DFT results

1. Cd2SnO4 [C2/m]: rSCAN mean electron effective mass 0.20 m_e; vs experiment: Cd2SnO4 (phase not stated): electron mass 0.22 m_e (film, 2.8e+20 carriers per cm³, degenerate n-type, varies with carrier density)
2. Be2Li3NaS4 [Cm]: r2SCAN (remark: doubtful) mean electron effective mass 0.87 m_e
3. CaMgSi2P4 [I-4]: TASK mean electron effective mass 0.84 m_e
4. AuScO2 [R-3m]: rev-vdW-DF2 mean electron effective mass 0.63 m_e
5. BaCa3O4 [P63/mmc]: r2SCAN mean electron effective mass 0.80 m_e
6. CaMg2Al2N4 [Cm]: LDA mean electron effective mass 0.30 m_e
7. MgPb3Se2Te2 [R3m]: PBEsol mean electron effective mass 0.20 m_e
8. GaNaSe2 [I4/mcm]: WC mean electron effective mass 0.32 m_e
9. HgAg2Br2I2 [P1]: PBEsol mean electron effective mass 0.21 m_e
10. RbNaZn2As2 [P-3m1]: r2SCAN mean electron effective mass 0.09 m_e
11. ZnCd2O3 [Cmc21]: mTASK mean electron effective mass 0.18 m_e
12. Cu2MgSiTe4 [I-42m]: SCAN (remark: doubtful) mean electron effective mass 0.32 m_e
13. Ag2HSeI [P2_1/m]: r2SCAN mean electron effective mass 0.23 m_e
14. InSnRbBr5Cl [P1]: PBEsol mean electron effective mass 0.88 m_e
15. GaIrNbLi [F-43m]: TASK mean electron effective mass 0.27 m_e
16. Ba2CdH6 [Fm-3m]: r2SCAN mean electron effective mass 0.47 m_e
17. Mg5S4Te [I-4m2]: r2SCAN mean electron effective mass 0.31 m_e
18. NaC2Se2 [C2/m]: TASK (remark: doubtful) mean electron effective mass 2.13 m_e
19. LaCaNaH6 [P3]: TASK (remark: doubtful) mean electron effective mass 1.29 m_e
20. RuLuLiH6 [F-43m]: PBEsol mean electron effective mass 0.63 m_e
21. Mg3LiKO4 [Cm]: r2SCAN mean electron effective mass 0.41 m_e
22. AuRb3I4 [Cmmm]: r2SCAN mean electron effective mass 0.46 m_e
23. Na2CsI3 [P-3m1]: rSCAN mean electron effective mass 0.34 m_e
24. Ga2Cu2SeTe3 [C2]: PBEsol+D3(BJ) (remark: doubtful: the gap is so narrow that the bands may be inverted) mean electron effective mass 0.03 m_e